Compound	System	Theory	Remark	Result
diamond-structure Ge (Fd-3m) in which Sb replaces 0.781% of the atoms (N_Sb = 3.4×10²⁰ cm⁻³)	neutral dopants in a periodic supercell, undoped r2SCAN lattice parameters, without SOC, CBM taken at L	HSE06 on r2SCAN geometries	not checked against measurements	penetration of the Fermi level into the rigid conduction band of the undoped host filled with as many electrons 0.293 eV; rigid-band DOS at E$_F$ of the host at the same n-type carrier concentration 2e+21 per eV per cm³
Hf-substituted ZnO (P63mc, Zn-site dopant fraction 2.08%, dopant density 8.8×10²⁰ cm⁻³)	neutral dopants in a periodic supercell, undoped r2SCAN lattice parameters, without SOC	TASK on r2SCAN geometries	not checked against measurements	penetration of the Fermi level into the rigid conduction band of the undoped host filled with as many electrons 1.400 eV; rigid-band DOS at E$_F$ of the host at the same n-type carrier concentration 2.5e+21 per eV per cm³
Zr-doped InGaZnO$_4$ (R3m, 6.25% of Zn sites, 7.7×10²⁰ cm⁻³)	non-SOC calculation, crystal with distinct Ga and Zn layers, ordered array of charge-neutral dopants, undoped lattice constants from r2SCAN	r2SCAN meta-GGA	not checked against measurements	penetration of the Fermi level into the rigid conduction band of the undoped host filled with as many electrons 1.415 eV; rigid-band DOS at E$_F$ of the host at the same n-type carrier concentration 2.2e+21 per eV per cm³
Sb-doped SiGe (F-43m, 2.2×10²⁰ cm⁻³, 0.926% of Si sites substituted)	ordered alloy supercell, periodic charge-neutral doping, pristine r2SCAN lattice constants, SOC not included	r2SCAN meta-GGA	not checked against measurements	penetration of the Fermi level into the rigid conduction band of the undoped host filled with as many electrons 0.105 eV; rigid-band DOS at E$_F$ of the host at the same n-type carrier concentration 3.1e+21 per eV per cm³
Ge-doped InGaZnO$_4$ (R3m, 25% of Ga sites substituted, 3.1×10²¹ cm⁻³)	non-SOC calculation, crystal with distinct Ga and Zn layers, ordered array of charge-neutral dopants, undoped lattice constants from r2SCAN	TASK on r2SCAN geometries	not checked against measurements; the Fermi level is uncertain	E$_F$ relative to the CB edge 1.882 eV
SnO$_2$:Cl (P42/mnm, 3.12% of the O sublattice, [Cl] = 1.7×10²¹ cm⁻³)	ordered neutral dopants, lattice constants fixed at pristine r2SCAN values, dopant site symmetry mm2, SOC neglected	LAK on r2SCAN geometries	not checked against measurements; another form is close in energy, and other methods may prefer it	Fermi energy above the conduction band edge for jellium doping of the pure host to the same electron density 1.542 eV
4H-SiC (P63mc) with Sb on 6.25% of the Si sites (3.0×10²¹ cm⁻³)	periodic array of neutral dopants, site beside 4 C (quasi-cubic), at the undoped r2SCAN lattice, site symmetry 3m, no spin-orbit coupling	TASK on r2SCAN geometries	not checked against measurements; another form is close in energy, and other methods may prefer it	penetration of the Fermi level into the rigid conduction band of the undoped host filled with as many electrons 0.608 eV; rigid-band DOS at E$_F$ of the host at the same n-type carrier concentration 1.1e+22 per eV per cm³
InGaZnO4 (R3m) with H on 2.78% of the O sites (1.4×10²¹ cm⁻³)	crystal with Ga and Zn in separate layers, periodic array of neutral dopants, site beside 1 Ga and 3 Zn, at the undoped r2SCAN lattice, site symmetry m, no spin-orbit coupling	HSE06 on r2SCAN geometries	not checked against measurements	Fermi energy above the conduction band edge for jellium doping of the pure host to the same electron density 1.374 eV
Si$_3$Ge (P-4m2) doped with bismuth to 2.5×10²⁰ cm⁻³ (0.694% of the silicon sites)	ordered alloy, periodic array of neutral dopants, site beside 2 Si and 2 Ge, at the undoped r2SCAN lattice, site symmetry mm2, no spin-orbit coupling	TASK on r2SCAN geometries	not checked against measurements; another form is close in energy, and other methods may prefer it; the sampled k-points may miss some valleys	Fermi energy above the conduction band edge for jellium doping of the pure host to the same electron density 0.299 eV
zinc-blende SiC (3C, F-43m) with 6.25% As substitution on the C sublattice (3.0×10²¹ dopants/cm³)	neutral dopants in a periodic supercell, undoped r2SCAN lattice parameters, without SOC	r2SCAN meta-GGA	not checked against measurements	penetration of the Fermi level into the rigid conduction band of the undoped host filled with as many electrons 0.960 eV; rigid-band DOS at E$_F$ of the host at the same n-type carrier concentration 5.6e+21 per eV per cm³
Ge-doped InGaZnO$_4$ (R3m, 6.25% of Zn sites, 7.7×10²⁰ cm⁻³)	non-SOC calculation, crystal with distinct Ga and Zn layers, ordered array of charge-neutral dopants, undoped lattice constants from r2SCAN	TASK on r2SCAN geometries	not checked against measurements	penetration of the Fermi level into the rigid conduction band of the undoped host filled with as many electrons 1.326 eV; rigid-band DOS at E$_F$ of the host at the same n-type carrier concentration 2.2e+21 per eV per cm³
Ta-doped InGaZnO$_4$ (R3m, 25% of Ga sites substituted, 3.1×10²¹ cm⁻³)	non-SOC calculation, crystal with distinct Ga and Zn layers, ordered array of charge-neutral dopants, undoped lattice constants from r2SCAN	LAK on r2SCAN geometries	not checked against measurements; dopant states pin the Fermi level, so the carrier count is an estimate	E$_F$ relative to the CB edge 2.081 eV
Sn-substituted GaN (P63mc, Ga-site dopant fraction 6.25%, dopant concentration 2.7×10²¹ cm⁻³)	neutral dopants in a periodic supercell, undoped r2SCAN lattice parameters, without SOC	r2SCAN meta-GGA	not checked against measurements; the Fermi level is uncertain	E$_F$ relative to the CB edge 1.733 eV
InGaZnO4 (R3m) with Si on 11.1% of the Zn sites (1.4×10²¹ cm⁻³)	crystal with Ga and Zn in separate layers, periodic array of neutral dopants, at the undoped r2SCAN lattice, no spin-orbit coupling	TASK on r2SCAN geometries	not checked against measurements	Fermi energy above the conduction band edge for jellium doping of the pure host to the same electron density 1.814 eV
Te-doped InP (F-43m, 7.3×10²⁰ cm⁻³, 3.7% of P sites substituted)	periodic impurity array (q = 0), undoped r2SCAN+rVV10 latt. params., w/o SOC	HSE06 on r2SCAN geometries	not checked against measurements; the sampled k-points may miss some valleys	Fermi energy above the conduction band edge for jellium doping of the pure host to the same electron density 1.020 eV
Si$_3$Ge (P-4m2) doped with arsenic to 3.8×10²⁰ cm⁻³ (3.12% of the germanium sites)	ordered alloy supercell, periodic charge-neutral doping, pristine r2SCAN lattice constants, SOC not included	HSE06 on r2SCAN geometries	not checked against measurements	penetration of the Fermi level into the rigid conduction band of the undoped host filled with as many electrons 0.297 eV; rigid-band DOS at E$_F$ of the host at the same n-type carrier concentration 3e+21 per eV per cm³